crystal; system; method; remark; harmonic free energy of adsorption at 10 Pa (200 °C) [eV]; harmonic free energy of adsorption at 10 Pa (300 °C) [eV]; harmonic free energy of adsorption at 10 Pa (400 °C) [eV]
atomic Cl adsorbed on Si-terminated C49-TiSi2(021) (axes a < c < b); -; rev-vdW-DF2; this method missed its lab check on binding energies; -2.76; -2.55; -2.34
RuCl2(CO)3 adsorbate on Ru(0001); -; rev-vdW-DF2; "this method missed its lab check on binding energies; some starts fell apart, so it may be short-lived"; -3.48; -3.21; -2.93
Al(N(CH3)2)2(acac) adsorbed on Al/Ir-terminated IrAl(110); acac: acetylacetonate; r2SCAN+rVV10//rev-vdW-DF2; the same calculation in rev-vdW-DF2 missed its lab check on binding energies; -1.27; -0.88; -0.49
AlH(CH3)Cl adsorbed on the Al-terminated Al3Ti(110) surface; -; r2SCAN+rVV10//rev-vdW-DF2; "the same calculation in rev-vdW-DF2 missed its lab check on binding energies; some starts fell apart, so it may be short-lived"; -0.63; -0.37; -0.10
CpH adsorbed on Si-terminated PtSi(011) (axes b < a < c); -; rev-vdW-DF2; this method missed its lab check on binding energies; -0.76; -0.48; -0.19
cyclo[CH2CH2CH2CH2CH2CH2CHCH](ads) on Ir(111); -; rev-vdW-DF2; this method missed its lab check on binding energies; -0.28; 0.00; 0.28
CH3CCH adsorbed on the Al/Sc termination of Al3Sc(111); -; r2SCAN+rVV10//rev-vdW-DF2; the same calculation in rev-vdW-DF2 missed its lab check on binding energies; -1.09; -0.83; -0.57
CH2NH adsorbed on Mo(110); -; r2SCAN+rVV10//rev-vdW-DF2; the same calculation in rev-vdW-DF2 missed its lab check on binding energies; -1.63; -1.36; -1.10
surface-bound SiH2F2 on (10-11)-oriented hexagonal MoSi2 with silicon termination; -; optB88-vdW//rev-vdW-DF2; the same calculation in rev-vdW-DF2 missed its lab check on binding energies; 0.77; 0.98; 1.19
cyclo[C(CH2CH3)(SiCl3)CHCHCHCH]* on Si-terminated IrSi(011) (lattice axes b < a < c); -; optB88-vdW//rev-vdW-DF2; the same calculation in rev-vdW-DF2 missed its lab check on binding energies; -0.25; 0.08; 0.40
NO adsorbed on Si-terminated tetragonal WSi2(112); -; RPBE//rev-vdW-DF2; "the same calculation in rev-vdW-DF2 missed its lab check on binding energies; the surface itself rearranges"; -0.58; -0.32; -0.06
SiF2I2 adsorbed on Ni-terminated δ-Ni2Si(100) (axes b < a < c); -; r2SCAN+rVV10//rev-vdW-DF2; the same calculation in rev-vdW-DF2 missed its lab check on binding energies; -0.29; -0.03; 0.24